With r2SCAN, we obtain for AlWTi (space group P6$_{3}$/mmc) a c-axis resistivity–mean free path product of 19.46 10⁻¹⁶ Ω m².